DFT results

Crystal	Space group	Theory	Result
Ba2Au2Zn	C2/m	HSE03	volume 31.2 A^3/atom
Cr₅Fe₃	Cmmm	GGA-PBEsol	bulk modulus 255 GPa